clean W(110) surface, reaction [C4H9S]* + Ta(NtBu)(NMe2)3 → NMe2* + [C4H9S]Ta(NtBu)(NMe2)2 (Ta(NtBu)(NMe2)3 = (tert-butylimido)tris(dimethylamido)tantalum) at a full inhibitor layer of butanethiol (bound by BuSH → C4H9S* + ½ H2; 6.1 per nm²), less one molecule per cell,, 1.48 nm² periodic slab, gas held at 10 Pa by transition-state theory on rev-vdW-DF2//r2SCAN+rVV10 (remark: not checked against measurements; from a constrained structure, not a true saddle; the reference layer relaxed to a lower form; with estimated vibrations) → log10 of the rate constant of the reaction from the adsorbed state in s⁻¹ (250 °C) -50.2
hydroxylated m-ZrO₂(1̄11) surface (4.5 bridging OH/nm²), reaction O-H* + MoO2Cl2 → O-MoO2Cl* + HCl at a full inhibitor layer of (dimethylamino)trimethylsilane (bound by SiMe3(NMe2) + H* → SiC3H9* + C2H7N; 3.0 per nm²), 1.33 nm² periodic slab, gas held at 10 Pa by transition-state theory on optB88-vdW//r2SCAN+rVV10 (remark: not checked against measurements; from a constrained structure, not a true saddle; the top may be a constrained point on the way into the layer; with estimated vibrations) → log10 of the rate constant of the reaction from the adsorbed state in s⁻¹ (400 °C) 2.0
TiN(100) (clean surface), reaction ZrCl4 → ZrCl3* + Cl* at a full inhibitor layer of aniline (bound by aniline → C6H6N* + ½ H2; 4.5 per nm²), 1.78 nm² periodic slab, gas held at 10 Pa by transition-state theory on optB88-vdW//r2SCAN+rVV10 (remark: not checked against measurements; from a constrained structure, not a true saddle; other bonds change too; the inhibitors move aside, over an unknown barrier; the top may be a constrained point on the way into the layer; with estimated vibrations) → log10 of the rate constant of the reaction from the adsorbed state in s⁻¹ (250 °C) -2.6
bare Ru(0001), reaction HfCp(NMe2)3 → Hf(C5H5)(NMe2)2* + NMe2* (HfCp(NMe2)3 = (cyclopentadienyl)tris(dimethylamido)hafnium) at a full inhibitor layer of butyltrihydroxysilane (bound by Si(nBu)(OH)3 → SiC4H11O3* + ½ H2; 5.1 per nm²), 1.57 nm² cell, gas at 10 Pa by transition-state theory on optB88-vdW//r2SCAN+rVV10 (remark: not checked against measurements; a surface atom is drawn up, over an unknown barrier; from a constrained structure, not a true saddle; with estimated vibrations) → log10 of the rate constant of the reaction from the adsorbed state in s⁻¹ (250 °C) -44.9
a-HfO₂ with a surface OH coverage of 6.7 per nm², reaction O-H* + Si2H6 → O-SiH3* + SiH4, 1.19 nm² periodic slab, gas held at 10 Pa by transition-state theory on rev-vdW-DF2//r2SCAN+rVV10 (remark: this method missed its lab check on sticking probabilities; one patch of a glass that a learned potential made; with estimated vibrations) → log10 of the rate constant of the reaction from the adsorbed state in s⁻¹ (250 °C) 1.8
clean Cu(111) surface, reaction Ta(NtBu)(NMe2)3 → C10H26N4Ta* + H* (by C-H scission; Ta(NtBu)(NMe2)3 = (tert-butylimido)tris(dimethylamido)tantalum) at a full inhibitor layer of aniline (bound by aniline → C6H6N* + ½ H2; 5.4 per nm²), 1.48 nm² periodic slab, gas held at 10 Pa by transition-state theory on rev-vdW-DF2//r2SCAN+rVV10 (remark: not checked against measurements; a surface atom is drawn up, over an unknown barrier; from a constrained structure, not a true saddle; with estimated vibrations) → log10 of the rate constant of the reaction from the adsorbed state in s⁻¹ (250 °C) -17.5
low-cristobalite SiO₂(101) carrying 4.9 surface-bound NH₂ species per nm², reaction N-H* + HfCp(NMe2)3 → N-Hf(NMe2)3* + CpH (HfCp(NMe2)3 = (cyclopentadienyl)tris(dimethylamido)hafnium), 1.63 nm² periodic slab, gas held at 10 Pa by transition-state theory on HSE06-D3(BJ)//r2SCAN+rVV10 (remark: r2SCAN+rVV10 missed its lab check on sticking probabilities; a higher saddle may lie on the way; a lower path may exist; the slab has a lower form; the surface is metastable, as it has a lower form; with estimated vibrations) → log10 of the rate constant of the reaction from the adsorbed state in s⁻¹ (250 °C) -5.0
amorphous Ta₂O₅ with 4.7 OH per nm² plus the O-MoOF₃* groups left by O-H* + MoOF₄ → O-MoOF₃* + HF, reaction MoOF3* + H2 → MoHF3(OH)*, 1.27 nm² periodic slab, gas held at 10 Pa by transition-state theory on HSE06-D3(BJ)//r2SCAN+rVV10 (remark: not checked against measurements; one patch of a glass that a learned potential made; the precursor's own reaction is doubtful; the slab has a lower form; with estimated vibrations) → log10 of the rate constant of the reaction from the adsorbed state in s⁻¹ (250 °C) -12.5
amorphous WO₃ with an OH density of 4.1 nm⁻², as a model of native W oxide, reaction Mo(PhEt)2 → C16H19Mo* + H* (by C-H scission; Mo(PhEt)2 = bis(ethylbenzene)molybdenum), 1.46 nm² periodic slab, gas held at 10 Pa by transition-state theory on HSE06-D3(BJ)//r2SCAN+rVV10 (remark: r2SCAN+rVV10 missed its lab check on sticking probabilities; a lower path may exist; an electron probably moves on adsorption; an upper limit; its electronic state is in doubt; one patch of a glass that a learned potential made; the adsorbed molecule is an ion; with estimated vibrations) → log10 of the rate constant of the reaction from the adsorbed state in s⁻¹ (250 °C) -26.2
clean Mo(110) surface, reaction [C4H9S]* + Si(NCO)4 → NCO* + [C4H9S]Si(NCO)3 at a full inhibitor layer of butanethiol (bound by BuSH → C4H9S* + ½ H2; 5.9 per nm²), less one molecule per cell,, 1.54 nm² periodic slab, gas held at 10 Pa by transition-state theory on rev-vdW-DF2//r2SCAN+rVV10 (remark: not checked against measurements; from a constrained structure, not a true saddle; the top may be a constrained point on the way into the layer; with estimated vibrations) → log10 of the rate constant of the reaction from the adsorbed state in s⁻¹ (250 °C) -5.9
a-Al₂O₃ with a surface OH coverage of 7.2 per nm², reaction O-[C4H12NSi]* + WF6 → O-WF5* + [C4H12NSi]F at a full inhibitor layer of bis(dimethylamino)dimethylsilane (bound by SiMe2(NMe2)2 + H* → SiC4H12N* + C2H7N; 1.8 per nm²), 1.11 nm² periodic slab, gas held at 10 Pa by transition-state theory on rev-vdW-DF2//r2SCAN+rVV10 (remark: not checked against measurements; an unconfirmed saddle; one patch of a glass that a learned potential made; the slab has a lower form; with estimated vibrations) → log10 of the rate constant of the reaction from the adsorbed state in s⁻¹ (400 °C) 0.5
model of the native oxide film on cobalt, wurtzite CoO(0001) with bridging OH at a surface density of 5.7 nm⁻², reaction [C4H9S]* + MoO2Cl2 → Cl* + [C4H9S]MoO2Cl at a full inhibitor layer of butanethiol (bound by BuSH + OH* → C4H9S* + H2O; 5.7 per nm²), less one molecule per cell,, 1.40 nm² periodic slab, gas held at 10 Pa by transition-state theory on HSE06-D3(BJ)//r2SCAN+rVV10 (remark: not checked against measurements; from a constrained structure, not a true saddle; its electronic state is in doubt; the top may be a constrained point on the way into the layer; with estimated vibrations) → log10 of the rate constant of the reaction from the adsorbed state in s⁻¹ (400 °C) 5.2
amorphous Si3N4 with 4.3 F and 4.3 NH per nm², reaction F* + Hf(MeCp)2Me(OMe) → OMe* + Hf(MeCp)2MeF (Hf(MeCp)2Me(OMe) = methoxo(methyl)bis(methylcyclopentadienyl)hafnium), 1.16 nm² cell, gas at 10 Pa by transition-state theory on HSE06-D3(BJ)//r2SCAN+rVV10 (remark: r2SCAN+rVV10 missed its lab check on sticking probabilities; a higher saddle may lie on the way; its edge-sharing tetrahedra may be unusually reactive; one patch of a glass that a learned potential made; the slab has a lower form) → log10 of the rate constant of the reaction from the adsorbed state in s⁻¹ (250 °C) -1.0
Cl/Si₀.₅Ge₀.₅(100)-(2×1) (two Cl per dimer, one on each atom), reaction PH2(tBu) → PH(tBu)* + H* (PH2(tBu) = (tert-butyl)phosphine), 1.22 nm² periodic slab, gas held at 10 Pa by transition-state theory on rev-vdW-DF2//r2SCAN+rVV10 (remark: this method missed its lab check on sticking probabilities; a lower, reacted state exists; one random arrangement of the alloy; with estimated vibrations) → log10 of the rate constant of the reaction from the adsorbed state in s⁻¹ (250 °C) 3.6
bare Pt(111), reaction Ru(tmm)(CO)3 → Ru(tmm)(CO)2* + CO* (Ru(tmm)(CO)3 = tricarbonyl(trimethylenemethane)ruthenium) at a full inhibitor layer of butylphosphonic acid (bound by BuPO3H2 → PC4H10O3* + ½ H2; 4.8 per nm²), 1.67 nm² cell, gas at 10 Pa by transition-state theory on optB88-vdW//r2SCAN+rVV10 (remark: not checked against measurements; from a constrained structure, not a true saddle; the inhibitors move aside, over an unknown barrier; with estimated vibrations) → log10 of the rate constant of the reaction from the adsorbed state in s⁻¹ (250 °C) -21.2
(110) face of silicon in which every outermost atom carries one hydrogen atom, reaction Si-H* + MoO2Cl2 → Si-MoO2Cl* + HCl, 1.25 nm² periodic slab, gas held at 10 Pa by transition-state theory on optB88-vdW//r2SCAN+rVV10 (remark: r2SCAN+rVV10 missed its lab check on sticking probabilities; a higher saddle may lie on the way; a spin crossing wasn't calculated; an unconfirmed saddle; from a constrained structure, not a true saddle) → log10 of the rate constant of the reaction from the adsorbed state in s⁻¹ (250 °C) -4.0